Relaxed structures from a DFT study of interstitial H near the interface of amorphous Al2O3 on ZnO(11-20)

They can include metastable forms and reference structures, such as a clean host or a free molecule. Learned potentials proposed many of the starting structures, and made any amorphous part.

A periodic cell (Al50HO139Zn64, charge +1), relaxed in r2SCAN:
254
Lattice="11.2082 0 0 0 10.4233 0 0 0 24.4161" pbc="T T T"
Zn 7.525 2.721 0.25
O 3.934 7.18 0.508
O 9.692 1.751 0.593
Zn 3.824 5.179 0.615
O 7.566 10.071 0.586
Zn 9.559 10.219 0.597
O 7.552 4.628 0.703
O 3.775 2.093 0.83
Zn 1.859 2.635 0.798
O 1.864 4.635 0.762
O 9.467 7.297 0.846
Zn 1.984 7.924 0.785
Zn 7.63 7.95 0.816
O 1.993 9.823 0.814
Zn 3.737 0.085 0.918
Zn 9.309 5.265 0.949
O 6.722 2.093 2.188
Zn 4.821 7.814 2.25
Zn 6.73 0.136 2.294
Zn 10.344 2.531 2.265
O 4.725 4.658 2.285
Zn 6.635 5.216 2.255
O 4.877 9.803 2.318
O 1.037 1.976 2.397
Zn 4.879 2.691 2.376
O 10.406 4.527 2.382
O 1.121 7.183 2.443
O 6.678 7.213 2.353
Zn 10.477 7.823 2.438
O 10.383 9.778 2.35
Zn 1.03 10.411 2.357
Zn 1.036 5.231 2.48
Zn 7.615 2.624 3.847
O 3.899 1.962 3.921
O 9.473 1.962 3.94
O 7.583 4.596 3.92
O 3.91 7.205 3.907
O 7.613 9.789 3.89
Zn 3.903 10.399 3.936
Zn 2.022 2.568 3.992
O 2.021 4.549 4.023
Zn 3.869 5.229 3.951
Zn 9.459 5.167 4.006
O 9.486 7.148 4.007
Zn 2.044 7.833 4.034
Zn 7.621 7.803 3.963
O 2.029 9.803 3.987
Zn 9.478 10.407 3.965
O 6.713 1.948 5.509
Zn 4.849 2.581 5.516
Zn 6.693 5.182 5.548
Zn 4.841 7.777 5.548
O 4.848 9.751 5.536
Zn 6.71 10.389 5.526
O 1.089 1.942 5.618
Zn 10.425 2.556 5.551
O 10.429 4.534 5.605
O 4.818 4.56 5.558
Zn 1.086 5.163 5.642
O 1.105 7.144 5.637
O 6.705 7.158 5.598
Zn 10.439 7.768 5.603
O 10.427 9.75 5.58
Zn 1.082 10.387 5.592
O 3.906 1.908 7.113
Zn 7.657 2.528 7.124
O 7.644 4.505 7.147
O 7.646 9.733 7.141
Zn 3.906 10.351 7.134
O 9.523 1.904 7.201
Zn 2.04 2.539 7.231
Zn 9.515 5.131 7.241
Zn 3.89 5.156 7.18
O 3.917 7.13 7.19
O 9.518 7.112 7.229
Zn 2.046 7.755 7.245
Zn 7.655 7.756 7.204
O 2.038 9.733 7.198
Zn 9.513 10.345 7.218
O 2.034 4.517 7.256
Zn 4.875 2.554 8.658
O 4.867 9.678 8.731
O 6.735 1.89 8.794
Zn 10.493 2.501 8.794
O 4.835 4.521 8.817
Zn 6.719 5.12 8.75
Zn 4.872 7.704 8.799
Zn 10.494 7.718 8.811
O 10.455 9.695 8.836
Zn 6.731 10.321 8.77
Zn 1.09 10.367 8.79
O 1.157 1.92 8.899
O 10.461 4.475 8.854
Zn 1.122 5.089 8.903
O 1.152 7.073 8.885
O 6.74 7.094 8.855
O 3.872 1.837 10.22
Zn 7.833 2.513 10.297
O 7.688 4.476 10.321
O 7.718 9.622 10.321
Zn 3.828 10.275 10.255
O 9.646 1.798 10.45
O 9.609 7.042 10.437
Zn 7.741 7.653 10.437
O 1.997 9.65 10.375
Zn 3.909 5.098 10.452
Zn 9.577 5.051 10.523
O 3.984 7.088 10.497
Zn 2.088 7.688 10.473
Zn 9.585 10.226 10.53
Zn 2.051 2.532 10.569
O 2.037 4.526 10.572
Zn 5.115 2.229 11.552
O 4.934 9.876 11.864
O 6.904 1.768 11.976
O 4.949 4.211 11.973
Zn 6.781 5.061 11.985
Zn 4.937 7.836 12.03
Zn 6.88 10.175 12.003
Zn 10.638 2.368 12.057
O 10.548 4.341 12.123
Zn 10.496 7.577 12.107
Zn 1.106 10.244 12.05
O 6.721 7.038 12.217
O 10.477 9.56 12.219
O 1.299 1.747 12.255
Zn 1.204 5.089 12.348
O 1.32 7.208 12.31
O 7.991 4.132 13.123
O 9.213 6.498 13.186
O 8.025 9.233 13.211
O 2.626 9.667 13.185
Al 4.181 0.065 13.424
O 9.275 1.548 13.414
O 3.849 1.875 13.366
Al 7.742 2.452 13.417
Al 4.112 3.757 13.461
O 2.412 4.064 13.504
Al 7.837 7.521 13.583
Al 2.289 8.01 13.604
Al 9.645 4.827 13.668
O 3.919 7.31 13.655
Al 9.545 9.924 13.927
Al 2.043 2.14 14.046
O 0.226 5.595 14.36
O 0.501 2.879 14.485
H 4.405 7.521 14.486
O 5.449 10.04 14.476
O 11.022 0.291 14.614
O 6.77 2.006 14.808
Al 10.289 1.97 14.879
O 4.96 4.111 14.899
O 9.909 8.327 14.85
O 9.464 3.743 15.115
O 1.361 8.256 15.117
Al 11.177 7.119 15.192
Al 1.313 4.394 15.299
O 7.474 7.296 15.328
Al 6.756 0.282 15.379
O 2.295 0.685 15.469
O 8.517 10.41 15.515
Al 0.945 9.971 15.711
O 2.54 3.059 15.831
O 2.717 5.598 15.788
Al 6.18 3.199 16.007
Al 3.802 4.235 16.286
O 6.864 4.848 16.285
O 4.923 7.719 16.262
Al 8.934 7.754 16.286
Al 6.254 6.501 16.462
O 10.085 1.837 16.64
O 10.307 6.67 16.656
Al 9.99 3.604 16.807
Al 3.146 1.601 16.852
O 0.374 4.398 16.893
O 4.649 2.733 17.02
Al 3.399 6.765 17.012
O 6.282 0.116 17.066
Al 9.421 0.185 17.103
O 11.112 9.791 17.223
O 7.295 2.74 17.378
O 4.599 5.44 17.476
Al 5.001 9.162 17.589
O 3.778 0.023 17.67
O 8.702 8.82 17.653
O 1.705 6.886 17.767
Al 7.446 4.58 17.936
Al 0.179 5.938 18.012
O 7.209 6.631 17.988
O 9.206 4.463 18.168
Al 7.02 1.266 18.257
O 2.144 1.648 18.41
O 3.889 7.924 18.405
O 8.658 0.724 18.65
O 2.786 4.209 18.849
Al 7.582 8.133 18.871
Al 11.107 9.052 18.872
Al 4.521 4.5 19.033
Al 2.815 0.172 19.149
Al 1.319 3.102 19.101
O 10.661 7.336 19.138
O 6.126 9.154 19.116
O 6.28 4.198 19.244
Al 2.378 7.701 19.182
O 1.631 9.282 19.319
O 10.868 2.413 19.373
O 0.393 4.782 19.43
Al 9.97 3.972 19.768
O 6.271 1.503 19.928
Al 9.687 1.281 20.099
O 10.39 9.969 20.203
O 8.642 2.794 20.314
Al 6.972 3.157 20.54
O 2.199 6.671 20.505
O 8.135 7.76 20.494
Al 5.726 10.28 20.453
O 3.913 10.334 20.597
Al 2.338 4.837 20.678
Al 9.781 6.985 20.663
O 4.201 4.74 20.779
O 1.79 3.067 20.861
O 9.465 5.252 20.92
O 6.876 4.403 21.823
O 11.034 7.647 21.776
O 6.64 9.669 21.832
O 1.385 0.194 22.026
O 10.14 1.195 21.978
Al 10.884 9.951 21.968
Al 5.281 5.101 22.111
O 5.449 6.863 22.138
Al 7.096 7.801 22.117
Al 1.658 2 22.199
Al 1.602 7.113 22.159
Al 3.14 10.138 22.312
O 1.834 5.29 22.372
Al 8.646 4.96 22.524
O 2.929 8.303 22.523
O 3.317 1.597 22.693
O 8.482 6.816 22.78
O 8.782 3.311 23.115
Al 10.123 2.285 23.378
Al 4.57 7.944 23.402
O 0.681 2.799 23.493
O 4.621 4.189 23.504
O 10.175 9.239 23.451
O 6.129 1.592 23.625
O 10.297 5.334 23.604
Al 10.229 7.379 23.563
O 4.515 9.833 23.554
Al 6.362 10.181 23.604
Al 4.557 2.412 23.662
Al 0.842 5.085 23.777
O 6.384 8.266 23.807
O 0.876 6.998 23.924

A periodic cell (Al50HO139Zn64, net moment 1 μB), relaxed in r2SCAN:
254
Lattice="11.2082 0 0 0 10.4233 0 0 0 24.4161" pbc="T T T"
Zn 7.531 2.727 0.256
O 3.934 7.185 0.5
O 9.688 1.758 0.589
Zn 3.823 5.185 0.618
O 7.567 10.081 0.575
Zn 9.56 10.226 0.6
O 7.549 4.652 0.665
O 3.779 2.097 0.823
Zn 1.865 2.644 0.803
O 1.864 4.641 0.757
O 9.468 7.308 0.842
Zn 1.987 7.93 0.791
Zn 7.631 7.966 0.821
O 1.988 9.832 0.79
Zn 3.732 0.091 0.924
Zn 9.306 5.279 0.959
O 6.732 2.104 2.163
Zn 6.641 5.218 2.241
Zn 6.733 0.145 2.293
Zn 10.349 2.532 2.268
O 4.731 4.66 2.274
O 6.681 7.215 2.343
Zn 4.825 7.816 2.254
O 4.882 9.806 2.306
O 10.386 9.782 2.341
O 1.041 1.975 2.389
Zn 4.885 2.694 2.377
O 10.408 4.53 2.371
O 1.123 7.186 2.435
Zn 10.479 7.827 2.444
Zn 1.035 10.41 2.352
Zn 1.036 5.234 2.485
Zn 7.617 2.622 3.844
O 3.904 1.956 3.908
O 9.474 1.959 3.93
O 7.585 4.594 3.899
O 3.912 7.2 3.896
O 7.616 9.786 3.874
Zn 3.909 10.395 3.938
Zn 2.027 2.563 3.994
O 2.026 4.544 4.013
Zn 3.874 5.224 3.951
Zn 9.462 5.163 4.009
O 9.488 7.143 3.998
Zn 2.047 7.828 4.038
Zn 7.622 7.8 3.963
O 2.033 9.799 3.972
Zn 9.482 10.404 3.966
O 6.716 1.938 5.493
Zn 4.85 2.571 5.516
O 4.822 4.549 5.549
Zn 6.697 5.17 5.543
Zn 4.842 7.765 5.549
O 4.853 9.739 5.527
Zn 6.716 10.379 5.523
O 1.091 1.931 5.609
Zn 10.427 2.546 5.552
O 10.432 4.523 5.597
Zn 1.091 5.151 5.643
O 1.106 7.132 5.628
O 6.707 7.147 5.586
Zn 10.44 7.757 5.605
O 10.431 9.739 5.569
Zn 1.087 10.376 5.589
O 3.905 1.891 7.104
Zn 7.656 2.514 7.119
O 7.646 4.492 7.139
O 7.651 9.718 7.133
Zn 3.911 10.335 7.133
O 9.523 1.89 7.195
Zn 2.039 2.525 7.229
Zn 3.896 5.141 7.178
Zn 9.519 5.117 7.239
O 3.918 7.115 7.184
O 9.518 7.098 7.225
Zn 2.046 7.739 7.243
Zn 7.654 7.74 7.199
O 2.041 9.718 7.191
Zn 9.519 10.331 7.213
O 2.037 4.502 7.254
Zn 4.872 2.539 8.649
Zn 6.72 5.105 8.744
O 4.871 9.664 8.732
O 6.734 1.876 8.79
Zn 10.494 2.487 8.787
O 4.836 4.505 8.818
O 6.74 7.079 8.85
Zn 4.87 7.689 8.796
Zn 10.495 7.704 8.808
O 10.458 9.681 8.835
Zn 6.735 10.307 8.761
Zn 1.095 10.352 8.784
O 1.158 1.905 8.899
O 10.464 4.461 8.854
Zn 1.127 5.076 8.901
O 1.152 7.06 8.886
O 3.869 1.827 10.222
Zn 7.836 2.503 10.283
O 7.689 4.467 10.325
O 7.722 9.61 10.32
Zn 3.832 10.266 10.252
Zn 3.907 5.091 10.446
O 9.61 7.032 10.443
Zn 7.74 7.641 10.425
O 1.997 9.642 10.381
O 9.647 1.79 10.452
Zn 9.58 5.042 10.514
O 3.983 7.079 10.502
Zn 2.088 7.678 10.469
Zn 9.589 10.218 10.521
Zn 2.048 2.522 10.563
O 2.035 4.516 10.583
Zn 5.128 2.241 11.527
O 4.935 9.874 11.876
O 6.906 1.765 11.98
Zn 10.635 2.369 12.047
O 4.947 4.206 11.983
Zn 6.779 5.061 11.977
Zn 4.938 7.831 12.023
Zn 1.103 10.244 12.04
Zn 6.882 10.172 11.988
O 10.543 4.34 12.136
Zn 10.499 7.577 12.1
O 6.721 7.035 12.232
O 10.47 9.561 12.232
O 1.294 1.747 12.267
Zn 1.206 5.087 12.346
O 1.319 7.209 12.323
O 7.981 4.138 13.138
O 9.218 6.508 13.209
O 8.011 9.244 13.233
O 2.617 9.681 13.2
Al 4.179 0.068 13.425
O 9.271 1.553 13.425
O 3.84 1.874 13.381
Al 7.737 2.455 13.415
Al 4.109 3.744 13.465
O 2.409 4.063 13.524
Al 7.834 7.526 13.586
Al 2.289 8.019 13.606
Al 9.638 4.83 13.671
O 3.92 7.323 13.663
Al 9.544 9.932 13.924
Al 2.035 2.136 14.04
O 0.228 5.593 14.37
O 0.503 2.88 14.504
H 4.411 7.544 14.486
O 5.426 10.046 14.503
O 11.015 0.298 14.625
O 6.771 2.007 14.814
Al 10.286 1.976 14.884
O 4.956 4.106 14.905
O 9.916 8.343 14.859
O 9.464 3.751 15.123
O 1.362 8.258 15.126
Al 11.176 7.122 15.185
Al 1.318 4.395 15.3
O 7.479 7.305 15.339
Al 6.753 0.282 15.38
O 2.285 0.691 15.487
O 8.514 10.412 15.528
Al 0.941 9.973 15.713
O 2.721 5.605 15.794
O 2.538 3.067 15.855
Al 6.179 3.202 16.009
Al 3.802 4.241 16.291
O 6.859 4.854 16.289
O 4.93 7.725 16.274
Al 8.942 7.771 16.285
Al 6.261 6.509 16.466
O 10.081 1.845 16.648
O 10.31 6.679 16.657
Al 9.991 3.612 16.811
Al 3.141 1.609 16.859
O 0.375 4.404 16.901
O 4.651 2.741 17.036
Al 3.399 6.771 17.016
O 6.282 0.122 17.073
Al 9.42 0.194 17.107
O 11.107 9.796 17.229
O 7.296 2.747 17.381
O 4.596 5.445 17.485
Al 5 9.171 17.59
O 3.779 0.032 17.679
O 8.701 8.821 17.663
O 1.704 6.889 17.773
Al 7.443 4.585 17.94
Al 0.176 5.943 18.014
O 7.201 6.628 18
O 9.204 4.47 18.172
Al 7.018 1.273 18.259
O 2.141 1.652 18.421
O 3.884 7.934 18.407
O 8.655 0.728 18.654
O 2.781 4.213 18.856
Al 7.578 8.134 18.873
Al 11.101 9.053 18.874
Al 4.519 4.495 19.033
Al 1.315 3.109 19.103
O 10.657 7.338 19.143
O 6.123 9.155 19.119
Al 2.812 0.175 19.154
O 6.278 4.198 19.248
Al 2.375 7.706 19.185
O 1.626 9.286 19.323
O 10.864 2.419 19.376
O 0.388 4.788 19.435
Al 9.966 3.979 19.772
O 6.269 1.507 19.93
Al 9.685 1.286 20.101
O 10.387 9.973 20.203
O 8.638 2.798 20.312
Al 6.97 3.161 20.547
O 2.201 6.675 20.507
O 8.133 7.766 20.494
Al 5.723 10.284 20.453
O 3.912 10.337 20.599
Al 2.336 4.841 20.68
Al 9.775 6.988 20.672
O 4.2 4.743 20.779
O 1.786 3.073 20.863
O 9.46 5.255 20.925
O 6.874 4.411 21.824
O 11.035 7.655 21.774
O 6.642 9.675 21.828
O 1.385 0.199 22.02
O 10.14 1.2 21.975
Al 10.884 9.956 21.967
Al 5.28 5.108 22.111
O 5.449 6.87 22.133
Al 7.096 7.809 22.118
Al 1.657 2.004 22.201
Al 1.601 7.119 22.161
Al 3.139 10.144 22.317
O 1.828 5.295 22.372
Al 8.645 4.966 22.539
O 2.93 8.308 22.517
O 3.317 1.603 22.687
O 8.488 6.828 22.773
O 8.782 3.31 23.104
Al 10.124 2.289 23.377
Al 4.571 7.951 23.402
O 10.174 9.247 23.446
O 0.68 2.802 23.49
O 4.615 4.194 23.498
O 4.517 9.839 23.549
O 6.13 1.6 23.606
O 10.294 5.341 23.604
Al 10.23 7.388 23.565
Al 6.362 10.19 23.601
Al 4.558 2.417 23.658
Al 0.839 5.094 23.779
O 6.386 8.272 23.803
O 0.876 7.007 23.921

A periodic cell (Al50HO139Zn64, charge +1), relaxed in r2SCAN:
254
Lattice="11.2082 0 0 0 10.4233 0 0 0 24.4161" pbc="T T T"
Zn 7.52 2.712 0.26
O 3.92 7.174 0.518
O 9.682 1.755 0.584
Zn 3.811 5.178 0.625
O 7.562 10.078 0.595
Zn 9.555 10.221 0.592
O 7.548 4.631 0.669
Zn 1.864 2.633 0.805
O 1.86 4.621 0.755
Zn 1.973 7.923 0.773
Zn 7.644 7.957 0.829
O 1.98 9.828 0.788
O 3.778 2.095 0.859
O 9.471 7.289 0.851
Zn 3.722 0.089 0.951
Zn 9.301 5.264 0.956
O 6.723 2.104 2.174
Zn 6.634 5.22 2.231
Zn 4.819 7.821 2.247
Zn 6.723 0.15 2.303
Zn 10.342 2.536 2.258
O 4.727 4.664 2.28
O 6.671 7.213 2.336
O 4.874 9.811 2.332
O 10.377 9.786 2.341
Zn 1.026 10.411 2.346
O 1.032 1.974 2.389
Zn 4.882 2.701 2.403
O 10.406 4.53 2.371
O 1.119 7.192 2.43
Zn 10.482 7.833 2.437
Zn 1.031 5.242 2.467
Zn 7.613 2.638 3.842
O 3.9 1.977 3.941
O 9.469 1.976 3.926
O 7.582 4.607 3.892
Zn 3.867 5.242 3.948
O 3.899 7.216 3.885
Zn 7.621 7.821 3.932
O 7.609 9.805 3.887
Zn 9.474 0.001 3.957
Zn 2.023 2.582 3.98
O 2.021 4.56 4
Zn 9.454 5.18 3.994
O 9.479 7.16 3.988
Zn 2.042 7.849 4.02
O 2.024 9.818 3.974
Zn 3.898 10.418 3.951
O 6.706 1.97 5.49
Zn 10.428 2.576 5.536
O 4.813 4.574 5.545
Zn 6.684 5.195 5.522
O 6.682 7.17 5.53
Zn 4.827 7.804 5.522
O 4.837 9.778 5.55
Zn 6.699 10.417 5.522
O 1.089 1.959 5.598
Zn 4.839 2.597 5.555
O 10.429 4.552 5.582
Zn 1.084 5.184 5.617
O 1.092 7.163 5.607
Zn 10.435 7.791 5.579
O 10.423 9.77 5.564
Zn 1.079 10.407 5.586
Zn 7.655 2.558 7.108
O 7.641 4.532 7.116
O 3.892 7.155 7.136
Zn 7.64 7.787 7.108
O 7.638 9.761 7.132
O 3.908 1.943 7.162
O 9.521 1.929 7.173
Zn 2.04 2.569 7.207
O 2.032 4.544 7.221
Zn 3.892 5.181 7.172
Zn 9.506 5.156 7.211
O 9.496 7.137 7.187
Zn 2.033 7.782 7.216
O 2.026 9.759 7.192
Zn 3.893 10.389 7.153
Zn 9.505 10.377 7.199
O 6.742 1.919 8.75
Zn 4.879 2.563 8.749
Zn 6.706 5.141 8.722
O 6.686 7.118 8.707
Zn 4.827 7.769 8.747
Zn 10.468 2.528 8.779
O 4.834 4.539 8.792
O 10.453 4.503 8.82
O 1.108 7.113 8.835
Zn 10.471 7.756 8.764
O 4.843 9.744 8.758
O 10.442 9.73 8.819
Zn 1.091 10.386 8.801
Zn 6.711 10.367 8.759
O 1.139 1.94 8.856
Zn 1.111 5.13 8.854
Zn 7.746 7.742 10.187
Zn 7.717 2.509 10.334
O 7.667 4.49 10.3
O 3.86 7.105 10.336
O 7.685 9.694 10.337
Zn 3.867 10.395 10.329
O 9.581 1.849 10.423
O 3.975 1.95 10.376
Zn 3.906 5.129 10.411
O 9.564 7.066 10.377
Zn 2.01 7.758 10.436
O 2.015 9.724 10.393
Zn 2.103 2.546 10.468
O 2.03 4.535 10.496
Zn 9.544 5.069 10.47
Zn 9.561 10.282 10.498
O 6.559 7.094 11.793
O 4.88 9.753 11.9
O 6.785 1.789 11.995
Zn 10.644 2.383 11.971
Zn 4.892 2.498 12.03
Zn 6.854 5.098 11.988
Zn 4.686 7.793 11.954
Zn 6.782 10.18 12.04
O 1.308 1.807 12.146
O 10.518 4.355 12.084
O 4.922 4.532 12.076
Zn 10.411 7.61 12.056
Zn 1.173 10.255 12.128
Zn 1.15 5.11 12.206
O 1.17 7.17 12.234
O 10.48 9.62 12.16
H 7.056 7.701 12.367
O 7.989 4.08 13.13
O 9.069 6.433 13.124
O 8.017 9.142 13.191
O 2.633 9.421 13.207
O 9.297 1.511 13.402
O 3.741 1.638 13.364
Al 7.73 2.398 13.384
O 2.461 4.221 13.422
O 3.722 6.8 13.377
Al 4.128 10.34 13.502
Al 9.633 4.798 13.644
Al 4.029 5.049 13.572
Al 2.246 7.769 13.583
Al 2.186 2.421 13.758
Al 9.607 9.999 13.834
Al 8.393 7.69 14.108
O 0.568 2.897 14.361
O 0.164 5.592 14.386
O 5.523 9.984 14.435
O 11.117 0.266 14.58
O 9.963 8.3 14.644
Al 10.397 1.948 14.831
O 6.761 1.978 14.786
O 4.952 4.296 14.88
O 9.522 3.706 15.102
O 1.361 8.131 15.128
Al 11.12 7.113 15.226
Al 1.297 4.385 15.271
Al 6.794 0.238 15.362
O 8.565 10.375 15.477
O 7.6 7.197 15.56
O 2.459 0.397 15.686
O 2.537 3.013 15.746
O 2.748 5.583 15.749
Al 1.018 9.886 15.699
Al 6.131 3.191 15.916
Al 3.781 4.188 16.269
O 6.888 4.783 16.426
O 4.982 7.71 16.35
O 10.167 1.798 16.601
Al 6.217 6.43 16.595
O 10.314 6.619 16.713
Al 3.165 1.532 16.846
Al 10.066 3.555 16.78
O 4.648 2.724 16.936
O 0.423 4.378 16.894
Al 8.738 7.334 16.93
Al 3.439 6.79 16.997
O 6.356 10.382 17.045
Al 9.468 0.144 17.059
O 11.132 9.731 17.178
O 7.231 2.532 17.306
O 4.623 5.442 17.488
Al 5.026 9.144 17.618
O 1.753 6.854 17.766
O 8.848 8.83 17.835
O 3.945 0.1 17.854
Al 7.477 4.153 17.944
Al 0.262 5.899 18.037
O 7.337 6.821 18.02
O 9.21 4.349 18.14
Al 6.992 1.107 18.279
O 2.144 1.626 18.407
O 3.899 7.931 18.444
O 8.682 0.721 18.623
O 2.804 4.185 18.836
Al 11.067 9.027 18.84
Al 4.532 4.493 19.038
Al 7.604 8.302 19.025
Al 1.343 3.063 19.111
O 10.684 7.284 19.149
Al 2.815 0.168 19.189
O 6.284 4.109 19.241
Al 2.378 7.702 19.191
O 6.127 9.226 19.197
O 1.612 9.274 19.301
O 10.884 2.388 19.401
O 0.406 4.745 19.434
Al 9.98 3.944 19.779
O 6.275 1.475 19.963
Al 9.688 1.254 20.09
O 10.383 9.941 20.202
O 8.63 2.779 20.285
O 2.187 6.659 20.506
Al 5.665 10.306 20.538
Al 6.965 3.109 20.594
O 8.166 7.794 20.584
Al 2.349 4.827 20.684
Al 9.795 6.963 20.68
O 3.869 10.335 20.678
O 4.213 4.755 20.773
O 1.823 3.051 20.864
O 9.457 5.233 20.917
O 6.862 4.398 21.823
O 11.032 7.627 21.788
O 6.623 9.669 21.874
O 1.358 0.192 22.049
O 10.117 1.179 21.971
Al 10.867 9.937 21.969
Al 5.276 5.102 22.126
Al 1.646 1.997 22.211
O 5.447 6.863 22.16
Al 1.595 7.093 22.171
Al 7.093 7.798 22.178
O 1.831 5.27 22.37
Al 3.101 10.128 22.374
Al 8.636 4.947 22.543
O 2.912 8.287 22.548
O 3.284 1.592 22.747
O 8.465 6.787 22.819
O 8.752 3.281 23.083
Al 10.104 2.278 23.366
Al 4.559 7.94 23.424
O 10.159 9.223 23.45
O 0.656 2.82 23.479
O 4.605 4.186 23.506
O 6.112 1.591 23.621
O 10.285 5.305 23.6
Al 10.226 7.361 23.574
O 4.499 9.824 23.585
Al 6.344 10.181 23.635
Al 4.543 2.412 23.687
Al 0.828 5.04 23.767
O 6.37 8.262 23.843
O 0.865 6.969 23.928
